Q: What does PBEsol ΔSCF on r²SCAN+rVV10 geometries give for a surface Ga atom (bonded to 3 O; 1.3 Å below the adsorbate-free surface's top heavy atom) beside reacted AlMe2Cl (split into CH3AlCl (on O) and CH3 (on O)) on bare amorphous InGaZnO4 (coverage 0.86 per nm²) (remark: its lab check passed, but had no case like this; one small patch, and a learned potential made the glass; its calibration, in a metal, may not carry over; other products may be lower)?
A: The Ga 2p3/2 core-electron binding energy (CEBE) from the adsorbate-free substrate's vacuum level on a scale anchored to one measured line is 1123.25 eV.